Simulation summary

[r2SCAN ΔSCF on r2SCAN+rVV10 geometries] pristine wurtzite ZnO(10-10), C atom (in C2H5Zn; bonded to 2 H, C and Zn) of the adsorbed product of the step ZnEt2 → ZnEt* + Et*, surface coverage 0.75 nm⁻² (remark: not checked against measurements; the product may have lower forms): carbon 1s core-level binding energy shift relative to C with 2 H, C and Zn neighbours in gaseous diethylzinc = -0.21 eV, initial-state part of the C 1s binding-energy shift relative to C bonded to 2 H, C and Zn in gaseous diethylzinc = 0.99 eV, final-state (screening) part of the C 1s shift (relative to C bonded to 2 H, C and Zn in gaseous ZnEt2) = -1.20 eV